First-principles data

HSE06 hybrid DFT predicts that the (11-20) facet of VPdS2 (vanadium palladium sulfide) in P-6m2 (4.6 Å thick layer) has a work function Φ of 4.8 eV. MS-PBEl predicts that Ti3Ir3SiGe2 in P-62m (remark: doubtful: it includes the strain energy of another functional's geometry) has a ΔHf of -0.9 eV/atom. DFT (PBEsol) predicts that Ti substituting for Si in Fe3Si (iron silicide) in Fm-3m (1 out of 8) (remark: doubtful) has a M_tot per cell of 38.3 Bohr magnetons. HSE06 hybrid DFT predicts that Br substituting for S (site 2 of 4) in Y5S7 (yttrium sulfide) in C2/m (1 out of 21) has a N(E) within ~0.4 eV of EF of 0.191 states/eV per atom. optB88-vdW gives an ultrathin sheet of Sc3CF3 in R-3 (2L) a work function Φ of 3.8 eV. HSE06 hybrid DFT gives Ag substituting for Ni in SrCuNiP2 (strontium copper nickel phosphide) in I-4m2 (1 out of 5) a substitutional energy of 0.9 eV. HSEsol gives Mn substituting for Ru in BaNiRuGe2 (barium nickel ruthenium germanide) in I-4m2 (1 out of 5) a N(E) within ~0.4 eV of EF of 0.271 states/eV per atom. DFT (PBEsol) predicts that the (001) surface of MgCo4Sn6 in I-42m (4.7 Å film) has a work function Φ of 4.7 eV. DFT-LDA predicts that Ca2LaYGa4Si2Ge2 in C2/m has a N(E) within ~0.4 eV of EF of 0.356 states/eV per atom. DFT (PBEsol) predicts that Hg substituting for Ga (site 4 of 5) in InGa5As3Sb3 in P1 (1 out of 20) (remark: doubtful) has a substitutional energy of 0.9 eV. DFT (PBEsol) gives a (11-20) film of CaCu2Al (about 10 Å thick, with Sn for the outermost Al) a theoretical E_gap of 0.0 eV. r²SCAN+D3(BJ)-ATM gives Sc5GeS5 in C2/m an atomic volume of 20 Å³ per atom. HSE06 hybrid DFT gives the (010) surface of CaNiAl in Pbcm (11.2 Å film) a work function Φ of 3.0 eV. r2SCAN meta-GGA gives the (11-20) facet of Ba2PtAl intermetallic in R3m (8.9 Å thick layer) a mean distance to the closest neighbouring atom of 2.821 Å, a slab thickness d between the centres of the outermost atoms of 6.988 Å and a minimum atomic pair distance r_min of 2.441 Å. HSE06 hybrid DFT predicts that the (1 0 0) facet of YFe4Ge2 (yttrium iron germanide) in P42/mnm (7.1 Å thick layer) has a theoretical E_gap of 0.0 eV. r2SCAN meta-GGA predicts that Ta2V4RhNi intermetallic in Pm has a bulk modulus K of 221 GPa.